Calculated properties

1. C12H12N4 (space group P21/c, monoclinic): r2SCAN+rVV10 mean Bader charge (C) 0.21 e, mean Bader charge (H) 0.04 e, mean Bader charge (N) -0.74 e
2. HfSc2MnS6 (space group R3, rhombohedral): r²SCAN mean Bader charge (Mn) 1.31 e, mean Bader charge (Sc) 1.89 e, mean Bader charge (Hf) 2.26 e, mean Bader charge (S) -1.23 e
3. PaCeN2Te (space group I4mm, tetragonal): r²SCAN mean Bader charge (Ce) 1.84 e, mean Bader charge (Pa) 2.43 e, mean Bader charge (N) -1.55 e, mean Bader charge (Te) -1.16 e
4. Li5BrCl4 (space group C2/m, monoclinic): r²SCAN mean Bader charge (Li) 0.91 e, mean Bader charge (Br) -0.89 e, mean Bader charge (Cl) -0.92 e
5. PbZr2C (space group P63/mmc, hexagonal): r²SCAN mean Bader charge (Zr) 1.60 e, mean Bader charge (Pb) -0.94 e, mean Bader charge (C) -2.25 e
6. TmCr2Si2 (space group I4/mmm): r²SCAN mean Bader charge (Tm) 1.60 e, mean Bader charge (Cr) 0.43 e, mean Bader charge (Si) -1.24 e
7. Fe2Y2O7 (space group Fd-3m, cubic): r2SCAN+U mean Bader charge (Y) 2.26 e, mean Bader charge (Fe) 2.00 e, mean Bader charge (O) -1.22 e
8. CdI2-type ZrTe2: r2SCAN+rVV10 mean Bader charge (Zr) 1.76 e, mean Bader charge (Te) -0.88 e
9. GaCaSbO5 (space group C2/c, monoclinic): r²SCAN mean Bader charge (Ca) 1.65 e, mean Bader charge (Ga) 1.95 e, mean Bader charge (Sb) 3.13 e, mean Bader charge (O) -1.34 e
10. ZnNi2Ti5Zr2 (space group P4/mbm, tetragonal): r²SCAN mean Bader charge (Zr) 0.71 e, mean Bader charge (Ti) 0.89 e, mean Bader charge (Ni) -2.13 e, mean Bader charge (Zn) -1.59 e
11. Na3CaIn3Cl8 (space group R-3m): r2SCAN+rVV10 mean Bader charge (Na) 0.88 e, mean Bader charge (Ca) 1.58 e, mean Bader charge (In) 0.78 e, mean Bader charge (Cl) -0.82 e
12. C9H12N4O3 (space group P-1): r2SCAN+rVV10 mean Bader charge (C) 0.63 e, mean Bader charge (H) 0.30 e, mean Bader charge (O) -1.29 e, mean Bader charge (N) -1.36 e
13. Mn2Pd7Au2 (space group Imm2): r²SCAN mean Bader charge (Mn) 0.96 e, mean Bader charge (Pd) -0.21 e, mean Bader charge (Au) -0.23 e
14. Ag8Ca (space group I4/mmm, tetragonal): r²SCAN mean Bader charge (Ca) 1.37 e, mean Bader charge (Ag) -0.17 e
15. YAg3Zn2 (space group P63/mmc): r²SCAN mean Bader charge (Y) 1.71 e, mean Bader charge (Ag) -0.47 e, mean Bader charge (Zn) -0.15 e
16. InZn3Pd2 (space group P6/mmm, hexagonal): r²SCAN mean Bader charge (Pd) -0.60 e, mean Bader charge (Zn) 0.21 e, mean Bader charge (In) 0.56 e
17. PuMgRa2O6 (space group Fm-3m, cubic): r2SCAN+U mean Bader charge (Ra) 1.62 e, mean Bader charge (Mg) 1.77 e, mean Bader charge (Pu) 2.60 e, mean Bader charge (O) -1.27 e
18. NaSbCl2F4 (space group P42/m, tetragonal): r²SCAN mean Bader charge (Na) 0.92 e, mean Bader charge (Sb) 3.07 e, mean Bader charge (Cl) -0.53 e, mean Bader charge (F) -0.73 e
19. Fe5Te6O18Cl2 (space group P1, triclinic): r2SCAN+U+rVV10 mean Bader charge (Fe) 1.89 e, mean Bader charge (Te) 2.39 e, mean Bader charge (Cl) -0.70 e, mean Bader charge (O) -1.24 e
20. TiAmNaO4 (space group P21/m, monoclinic): r²SCAN mean Bader charge (Na) 0.89 e, mean Bader charge (Am) 2.05 e, mean Bader charge (Ti) 2.27 e, mean Bader charge (O) -1.30 e
21. SnAl2Ti5 (space group I4/mmm, tetragonal): r²SCAN mean Bader charge (Ti) 0.68 e, mean Bader charge (Al) -0.85 e, mean Bader charge (Sn) -1.71 e
22. Cr2NbSi6 (space group C222, orthorhombic): r²SCAN mean Bader charge (Nb) 0.76 e, mean Bader charge (Cr) 0.52 e, mean Bader charge (Si) -0.30 e
23. ZrBi2F11 (space group Ibam, orthorhombic): r²SCAN mean Bader charge (Bi) 2.49 e, mean Bader charge (Zr) 2.93 e, mean Bader charge (F) -0.72 e
24. C18H13NO2 (space group P-1): r2SCAN+rVV10 mean Bader charge (C) 0.15 e, mean Bader charge (H) 0.07 e, mean Bader charge (O) -1.18 e, mean Bader charge (N) -1.31 e
25. Ga3Zn3Hf2 (space group Pmmm, orthorhombic): r²SCAN mean Bader charge (Hf) 1.32 e, mean Bader charge (Zn) -0.34 e, mean Bader charge (Ga) -0.54 e
26. Sr7Ba2 (space group P-31m, trigonal): r²SCAN mean Bader charge (Ba) 0.23 e, mean Bader charge (Sr) -0.07 e
27. BaBi6O4(PO4)4 (space group P-1): r²SCAN mean Bader charge (Ba) 1.65 e, mean Bader charge (Bi) 2.06 e, mean Bader charge (P) 3.86 e, mean Bader charge (O) -1.47 e
28. VKH2Cl8 (space group P-1, triclinic): r2SCAN+rVV10 mean Bader charge (K) 0.89 e, mean Bader charge (V) 2.01 e, mean Bader charge (H) 0.37 e, mean Bader charge (Cl) -0.45 e
29. Ti6NiPd5 (space group C2/m): r²SCAN mean Bader charge (Ti) 1.24 e, mean Bader charge (Ni) -1.03 e, mean Bader charge (Pd) -1.29 e
30. KCo3FeP3O12 (space group Pnnm, orthorhombic): r2SCAN+U mean Bader charge (K) 0.89 e, mean Bader charge (Co) 1.47 e, mean Bader charge (Fe) 1.55 e, mean Bader charge (P) 3.87 e, mean Bader charge (O) -1.54 e
31. CoCu2GeSe4 (space group I-4, tetragonal): r²SCAN mean Bader charge (Cu) 0.43 e, mean Bader charge (Co) 0.75 e, mean Bader charge (Ge) 0.95 e, mean Bader charge (Se) -0.64 e
32. IrCo2Nb (space group Cmcm, orthorhombic): r²SCAN mean Bader charge (Nb) 1.38 e, mean Bader charge (Co) -0.11 e, mean Bader charge (Ir) -1.16 e